Computed values

At the HISS level, Ti at the Sc position (Ti$_{Sc}$) in ScZrCoGe$_2$ (space group C2/m, no. 12) (with 25% titanium) shows an electronic density of states near the Fermi level (within about 0.4 eV) of 0.340 states/eV per atom.

According to GGA-PBEsol, neutral Ga on the Zn site (Ga$_{Zn}$) in MgAg$_3$ZnGa (space group P2$_1$/m, no. 11) (simulation box of 36 atoms) has an electronic density of states near the Fermi level (within about 0.4 eV) of 0.247 states/eV per atom.

At the DFT-LDA level, In at the Co position (In$_{Co}$) in Co$_2$ZrSi$_2$ (space group I4/mmm, no. 139) (with 25% indium) shows an electronic density of states near the Fermi level (within about 0.4 eV) of 0.541 states/eV per atom.

According to GGA-PBEsol, the neutral In vacancy (V$_{In}$) (3-fold site) in IrIn$_3$ (space group Cmcm, no. 63) (simulation box of 24 atoms) has an electronic density of states near the Fermi level (within about 0.4 eV) of 0.422 states/eV per atom.

At the HISS level, BaLaTi$_2$O$_6$ (space group P4/mmm, no. 123) shows an electronic density of states near the Fermi level (within about 0.4 eV) of 0.227 states/eV per atom.

According to BEEF-vdW, Sb at the Sn position (Sb$_{Sn}$) (next to 1 Ge and 3 Sn) in SnGe$_2$ (space group Cm, no. 8) (substituted fraction x = 1/12) has an electronic density of states near the Fermi level (within about 0.4 eV) of 0.201 states/eV per atom.

At the r2SCAN meta-GGA level, SrTiPd$_6$ (space group P4/mmm, no. 123) shows an electronic density of states near the Fermi level (within about 0.4 eV) of 0.537 states/eV per atom.

According to HSE06 hybrid DFT, Si at the vanadium position (Si$_{V}$) in A15 V$_3$Ge (substituted fraction x = 1/24) has an electronic density of states near the Fermi level (within about 0.4 eV) of 0.620 states/eV per atom.

According to HSE12, Zn at the Co position (Zn$_{Co}$) (site 2 of 6) in FeCo$_2$Ni (space group P3m1, no. 156) (with 16.7% zinc) has an electronic density of states near the Fermi level (within about 0.4 eV) of 0.287 states/eV per atom, an electron spin polarization in an energy window around E$_F$ of -29.40 %, a net spin magnetization integrated over the cell of 23.21 μB and a largest single-site spin moment (m$_{max}$) of 3.406 μB.

According to r2SCAN meta-GGA, ScHf$_6$N$_8$ (space group Fm$\bar{3}$m, no. 225) has an electronic density of states near the Fermi level (within about 0.4 eV) of 0.152 states/eV per atom.

At the GGA-PBEsol level, Fe4CoB2Si (space group Fmmm) (remark: doubtful: it relaxed to a cell whose proportions differ from the given one's by over 8%) shows an electronic density of states near the Fermi level (within about 0.4 eV) of 0.982 states/eV per atom, an electron spin polarization in an energy window around E$_F$ of -41.48 % and a largest single-site spin moment (m$_{max}$) of 1.460 μB.

According to MS-PBEl, Fe at the vanadium position (Fe$_{V}$) in L12 VRh$_3$ (with 12.5% iron) has an electronic density of states near the Fermi level (within about 0.4 eV) of 0.664 states/eV per atom, an electron spin polarization in an energy window around E$_F$ of 5.24 %, a net spin magnetization integrated over the cell of 4.714 μB and a largest single-site spin moment (m$_{max}$) of 3.390 μB.

At the r2SCAN+SOC level, Ti$_{10}$CuSb$_5$ (space group C2, no. 5) shows an electronic density of states near the Fermi level (within about 0.4 eV) of 0.844 states/eV per atom.

At the r2SCAN meta-GGA level, V substituting for Cr in ScCrO4 (space group I41/amd) (1 in 6) shows an electronic density of states near the Fermi level (within about 0.4 eV) of 0.266 states/eV per atom, an electron spin polarization in an energy window around E$_F$ of 99.65 %, a net spin magnetization integrated over the cell of 5 μB and a largest single-site spin moment (m$_{max}$) of 0.870 μB.

According to DFT-LDA, Cl at the Te position (Cl$_{Te}$) in PdTe$_2$ (space group P$\bar{3}$m1, no. 164) (substituted fraction x = 1/36) has an electronic density of states near the Fermi level (within about 0.4 eV) of 0.500 states/eV per atom.

According to r2SCAN meta-GGA, NiAuTe$_4$ (space group P2/m, no. 10) has an electronic density of states near the Fermi level (within about 0.4 eV) of 0.506 states/eV per atom.

According to r2SCAN meta-GGA, Al substituting for Si (next to 6 Ni and 2 Si) in Ni4GeSi3 (space group Cmc21) (16.7% Al) has an electronic density of states near the Fermi level (within about 0.4 eV) of 0.256 states/eV per atom.

According to HISS, N substituting for C (site 2 of 3) in Ti4VAl2C3 (space group R3m) (1 in 12) has an electronic density of states near the Fermi level (within about 0.4 eV) of 0.271 states/eV per atom.

According to TPSS, Sr2CaAl9 (space group R-3m) has an electronic density of states near the Fermi level (within about 0.4 eV) of 0.407 states/eV per atom.

At the HSE12s level, neutral Nb on the Zr site (Nb$_{Zr}$) in a sheet of HfZrNbS$_6$ (simulation box of 36 atoms) shows an electronic density of states near the Fermi level (within about 0.4 eV) of 0.271 states/eV per atom.

At the WC level, CuO (space group Fm$\bar{3}$m, no. 225) shows an electronic density of states near the Fermi level (within about 0.4 eV) of 0.729 states/eV per atom.

At the WC level, Ga at the Al position (Ga$_{Al}$) (3-fold site) in Ba$_3$Al$_5$ (space group P6$_3$/mmc, no. 194) (substituted fraction x = 1/20) shows an electronic density of states near the Fermi level (within about 0.4 eV) of 0.497 states/eV per atom.

At the MS0 level, Cd substituting for Sb (4-fold site) in La2Pd4AuSb3 (space group C222) (1 in 9) shows an electronic density of states near the Fermi level (within about 0.4 eV) of 0.485 states/eV per atom.

At the MGGAC level, neutral Ti on the Mn site (Ti$_{Mn}$) in AgMnTiS$_4$ (space group Imma, no. 74) (simulation box of 28 atoms) shows an electronic density of states near the Fermi level (within about 0.4 eV) of 0.351 states/eV per atom, an electron spin polarization in an energy window around E$_F$ of 8.93 %, a net spin magnetization integrated over the cell of 4.673 μB and a largest single-site spin moment (m$_{max}$) of 3.967 μB.